First-principles data

Calculations on a surface Si atom (bonded to 4 Ni and Si, and to N of the adsorbate; level with the adsorbate-free surface's top heavy atom; one of 3 alike) beside intact adsorbed W(NtBu)2(NMe2)2 on bare (010) surface of NiSi (space group Pnma, b < a and b < c) (surface concentration Γ = 0.44 nm⁻²) with PBEsol ΔSCF on r2SCAN+rVV10 geometries (remark: its lab check passed, but had no case like this; the thin slab distorts; the surface is metastable, as it has a lower form; partly dissociated, with a bond stretched by over 18%) yield a core-level Si 2p3/2 binding energy (from the Fermi level, calibrated to one measured line) of 99.84 eV and a core-level Si 2p3/2 binding-energy shift (relative to the substrate's own line) of 0.07 eV.
With RPBE ΔSCF on r2SCAN+rVV10 geometries, we obtain for a Si atom (in a molecule with no bond to the surface; bonded to 3 H and N) of intact adsorbed SiH3(NiPr2) on clean Rh(111) surface (surface concentration Γ = 1.01 nm⁻²) (remark: its lab check passed, but had no case like this; at best metastable, as a reacted form is lower; the hole is probably overscreened in this small cell; a charge-transfer final state, so the main line may lie higher) a core-level Si 2p3/2 binding energy (from the Fermi level, calibrated to one measured line) of 101.05 eV.
With r2SCAN ΔSCF on r2SCAN+rVV10 geometries, we obtain for a surface Si atom (bonded to 2 Co, and to 2 O of the adsorbate; 1.1 Å above the adsorbate-free surface's top heavy atom) beside reacted RuO4 (split into O3Ru (on Co and Si) and O (on Co and Si)) on pristine CoSi2(111) terminated by a complete Si–Co–Si triple layer (surface concentration Γ = 0.91 nm⁻²) (remark: its lab check passed, but had no case like this; other products may be lower) a core-level Si 2p3/2 binding energy (from the Fermi level, calibrated to one measured line) of 99.95 eV, a core-level Si 2p3/2 binding-energy shift (relative to the substrate's own line) of 0.56 eV, an initial-state part of the Si 2p3/2 shift (relative to the substrate's own line) of 0.10 eV and a final-state (screening) part of the Si 2p3/2 shift (relative to the substrate's own line) of 0.46 eV.
Calculations on a Si atom (in Cl5Si2; bonded to 2 Cl and Si, and to Ge of the surface) of the adsorbed product of the step Ge-H* + Si2Cl6 → Ge-Si(SiCl3)Cl2* + HCl (SiCl3 = trichlorosilyl) on hydrogen-passivated Ge(100)-2×1 surface with a single H on every dimer atom (surface concentration Γ = 0.78 nm⁻²) with r2SCAN ΔSCF on r2SCAN+rVV10 geometries (remark: its lab check passed, but had no case like this; the product may have lower forms) yield a core-level Si 2p3/2 binding energy (from the vacuum level of the adsorbate-free surface, calibrated to one measured line) of 106.24 eV.
With PBEsol ΔSCF on r2SCAN+rVV10 geometries, we obtain for a Si atom (in SiH; bonded to H, and to 4 Ta of the surface) of reacted SiH2Cl2 (split into SiH (on Ta), H (on Ta) and 2 × Cl (on Ta)) on clean Ta(110) surface (surface concentration Γ = 0.81 nm⁻²) (remark: its lab check passed, but had no case like this; other products may be lower) a core-level Si 2p3/2 binding energy (from the Fermi level, calibrated to one measured line) of 98.40 eV.
With HSE06 ΔSCF on r2SCAN+rVV10 geometries, we obtain for a surface Si atom (bonded to 4 Si, and to N of the adsorbate; 0.1 Å above the adsorbate-free surface's top heavy atom) beside intact adsorbed SiMe3(NMe2) on bare Si(111), with adatoms and rest atoms (2×2) (surface concentration Γ = 0.65 nm⁻²) (remark: its lab check passed, but had no case like this; the real surface's full reconstruction is left out) a core-level Si 2p3/2 binding energy (from the vacuum level of the adsorbate-free surface, calibrated to one measured line) of 105.19 eV and a core-level Si 2p3/2 binding-energy shift (relative to the substrate's own line) of 1.09 eV.
With r2SCAN ΔSCF on r2SCAN+rVV10 geometries, we obtain for a Si atom (in SiH3; bonded to 3 H, and to 3 Ti of the surface) of the adsorbed product of the step SiH4 → SiH3* + H* on bare Ti(0001) (coverage 0.84 per nm²) (remark: its lab check passed, but had no case like this; the product may have lower forms) a core-level Si 2p3/2 binding energy (from the Fermi level, calibrated to one measured line) of 99.37 eV.
With HSE06 ΔSCF on r2SCAN+rVV10 geometries, we obtain for a surface Si atom (bonded to 3 N, and to I of the adsorbate; 0.2 Å below the adsorbate-free surface's top heavy atom) beside reacted SiH2I2 (split into H2ISi (on N and Si) and I (on Si)) on pristine β-Si3N4(0001) (surface concentration Γ = 0.67 nm⁻²) (remark: its lab check passed, but had no case like this; the surface is metastable, as it has a lower form; other products may be lower) a core-level Si 2p3/2 binding energy (from the vacuum level of the adsorbate-free surface, calibrated to one measured line) of 107.71 eV and a core-level Si 2p3/2 binding-energy shift (relative to the substrate's own line) of 0.89 eV.